Calculated properties

| Compound | Symmetry | System | Functional | Remark | Result |
|---|---|---|---|---|---|
| MnHfBr6 | R-3 | at the lattice parameters of MnPtBr6 | PET-OMat-S (machine-learned potential) | - | highest phonon frequency at q = 0 for the cell used in the calculation 222.6 1/cm |
| cubic GeTe | - | - | rVV10 | - | highest phonon frequency at q = 0 for the cell used in the calculation 77.40 1/cm |
| CaSnSe2 | P4/mmm | - | DFT (r2SCAN) | - | highest phonon frequency at q = 0 for the cell used in the calculation 180.6 1/cm |
| Au2CdSiS4 | I-42m | - | hybrid DFT (HSE06) | - | highest phonon frequency at q = 0 for the cell used in the calculation 493.5 1/cm |
| Mg3ZnS2Se2 | C2 | - | DFT (r2SCAN) | - | highest phonon frequency at q = 0 for the cell used in the calculation 341.8 1/cm; alloy formation enthalpy from the I-42d parent compounds Mg2SSe and Zn2SSe 9.353 meV/atom |
| CsRbNaP | P63mc | - | hybrid DFT (HSE06) | - | highest phonon frequency at q = 0 for the cell used in the calculation 177.7 1/cm |
| Ga2AsSb | I-42d | - | hybrid DFT (HSE06) | - | highest phonon frequency at q = 0 for the cell used in the calculation 256.7 1/cm |
| Rh2Al3 | I4/mmm | - | MACE-MPA-0 (machine-learned potential) | - | highest phonon frequency at q = 0 for the cell used in the calculation 366.0 1/cm |
| Cs4PI | C2/m | - | DFT-PBEsol | doubtful: it relaxed to a cell whose proportions differ from the given one's by over 8% | highest phonon frequency at q = 0 for the cell used in the calculation 178.0 1/cm |
| B1 SrO | - | - | DFT (r2SCAN) | - | highest phonon frequency at q = 0 for the cell used in the calculation 318.3 1/cm |
| ordered La2Se2.75S0.25 | Pm | - | hybrid DFT (HSE06) | - | highest phonon frequency at q = 0 for the cell used in the calculation 249.5 1/cm; alloy formation enthalpy from the Pnma parent compounds La2S3 and La2Se3 2.242 meV/atom |
| SrCdOTe | Cmc21 | - | hybrid DFT (HSE06) | - | highest phonon frequency at q = 0 for the cell used in the calculation 447.4 1/cm |
| CuSe2O5 | C2/c | - | SevenNet-0+D3(BJ) (machine-learned potential) | not the ground state | highest phonon frequency at q = 0 for the cell used in the calculation 727.4 1/cm |
| LiAgTa2O6 | R3 | - | hybrid DFT (HSE06) | - | highest phonon frequency at q = 0 for the cell used in the calculation 942.5 1/cm; alloy formation enthalpy from the R3c parent compounds LiTaO3 and AgTaO3 26.17 meV/atom |
| Sr2SnO4 | Pbam | - | DFT (r2SCAN) | - | highest phonon frequency at q = 0 for the cell used in the calculation 603.6 1/cm |
| K3AgAu2Cl6 | C2/m | - | DFT (r2SCAN) | - | highest phonon frequency at q = 0 for the cell used in the calculation 337.6 1/cm |
| K2TaNbO6 | Imm2 | - | DFT (r2SCAN) | - | highest phonon frequency at q = 0 for the cell used in the calculation 914.1 1/cm |
| MgIn2ZnF6 | Fm-3m | - | vdW-DF2 | - | highest phonon frequency at q = 0 for the cell used in the calculation 427.7 1/cm |
| Ag2HgSnSe4 | I-42m | - | DFT (r2SCAN) | - | highest phonon frequency at q = 0 for the cell used in the calculation 225.5 1/cm |
| KCuCdS2 | Cmme | - | DFT (r2SCAN) | - | highest phonon frequency at q = 0 for the cell used in the calculation 405.4 1/cm |
| MgS2 | Pa-3 | - | r²SCAN+D3(BJ)-ATM | - | highest phonon frequency at q = 0 for the cell used in the calculation 502.9 1/cm |
| Ba6Co2NiGe3 | Cm | - | PET-OMat-S (machine-learned potential) | - | highest phonon frequency at q = 0 for the cell used in the calculation 192.0 1/cm; alloy formation enthalpy from the R3m parent compounds Ba2NiGe and Ba2CoGe 0.182 meV/atom |
| LuOF | R-3m | - | PBE0-1/3 | - | highest phonon frequency at q = 0 for the cell used in the calculation 593.6 1/cm |
| MnRh | Pm-3m | - | DFT (r2SCAN) | not the ground state; doubtful | highest phonon frequency at q = 0 for the cell used in the calculation 214.1 1/cm |
| Mg2AgPd2Sn | C2/m | - | PET-MAD-S 1.6 (machine-learned potential) | - | highest phonon frequency at q = 0 for the cell used in the calculation 263.1 1/cm; alloy formation enthalpy from the P-3m1 parent compounds Mg2Pd3Sn and Mg2Ag3Sn 2.336 meV/atom |
| Cs2NiF5 | P4/mmm | uniaxial strain ∥ [001]: -1.2% | DFT-PBEsol | - | highest phonon frequency at q = 0 for the cell used in the calculation 569.2 1/cm; max. atomic spin moment ms 0.582 Bohr magnetons; total energy per atom referenced to zero strain 0.615 meV/atom; stress along the uniaxial loading direction (positive for tension) -0.808 GPa |
| ScPt2Cd | Fmmm | - | MACE-MPA-0 (machine-learned potential) | - | highest phonon frequency at q = 0 for the cell used in the calculation 244.7 1/cm |
| Cs2P2SO5 | Imm2 | - | hybrid DFT (HSE06) | - | highest phonon frequency at q = 0 for the cell used in the calculation 1277 1/cm |
| Rb4Pd2AsP3 | Pm | - | DFT (r2SCAN) | - | highest phonon frequency at q = 0 for the cell used in the calculation 487.2 1/cm; alloy formation enthalpy from the Cmcm parent compounds Rb2PdP2 and Rb2PdAs2 2.759 meV/atom |
| CsRbNa2ZrTiO6 | Amm2 | - | DFT (r2SCAN) | - | highest phonon frequency at q = 0 for the cell used in the calculation 785.4 1/cm; alloy formation enthalpy from the Amm2 parent compounds CsRbNa2Ti2O6 and CsRbNa2Zr2O6 6.862 meV/atom |
| ZnInAlSe4 | I-4 | - | hybrid DFT (HSE06) | - | highest phonon frequency at q = 0 for the cell used in the calculation 366.9 1/cm |
| Sr2Ag2AsPO8 | Amm2 | - | MACE-MPA-0 (machine-learned potential) | - | highest phonon frequency at q = 0 for the cell used in the calculation 947.6 1/cm; alloy formation enthalpy from the Cmcm parent compounds SrAgAsO4 and SrAgPO4 1.359 meV/atom |